Simulation summary

We ran GFN1-xTB (tight binding) on In2Ga2AlN5 (C2221) ([010] axis strained uniaxially by +1%) and found that its volume is 14.4 Å³/atom.